Computed values

Formula, Symmetry, Functional, Result
Cs2ZrSe3, Cmcm, "a photovoltaic cell's simulation (drift-diffusion, with HSE06's gap and AMSET on r²SCAN's bands)", PCE under the lamp 13.1 %; FF under lamp light 79 %; Isc per watt of incident lamp light 151 mA/W; open-circuit voltage (VOC) under the lamp 1.09 V
Cd4BeTe5, "I-4, No. 82", "a photovoltaic cell's simulation (drift-diffusion, with HSE06's gap and AMSET on r²SCAN's bands)", PCE under the lamp 30.3 %; FF under lamp light 78 %; Isc per watt of incident lamp light 463 mA/W; open-circuit voltage (VOC) under the lamp 0.84 V
Cd5TeSe4, "P3m1, No. 156", "a photovoltaic cell's simulation (drift-diffusion, with HSE06's gap and AMSET on r²SCAN's bands)", PCE under the lamp 0 %
Cs2In2As2O, "C2/m, No. 12", "a photovoltaic cell's simulation (drift-diffusion, with HSE06's gap and AMSET on r²SCAN's bands)", PCE under the lamp 25.07 %; FF under lamp light 76 %; Isc per watt of incident lamp light 426 mA/W; open-circuit voltage (VOC) under the lamp 0.77 V
CuCdGaS3, Cm, "a photovoltaic cell's simulation (drift-diffusion, with HSE06's gap and AMSET on r²SCAN's bands)", PCE under the lamp 17.3 %; FF under lamp light 72 %; Isc per watt of incident lamp light 434 mA/W; open-circuit voltage (VOC) under the lamp 0.55 V
Cd3Te2Se, Cc, "a photovoltaic cell's simulation (drift-diffusion, with HSE06's gap and AMSET on r²SCAN's bands)", PCE under the lamp 11.4 %; FF under lamp light 66 %; Isc per watt of incident lamp light 430 mA/W; open-circuit voltage (VOC) under the lamp 0.40 V
zincblende cadmium(II) telluride, "F-43m, No. 216", "a photovoltaic cell's simulation (drift-diffusion, with HSE06's gap and AMSET on r²SCAN's bands)", PCE under the lamp 15.5 %; FF under lamp light 69 %; Isc per watt of incident lamp light 470 mA/W; open-circuit voltage (VOC) under the lamp 0.48 V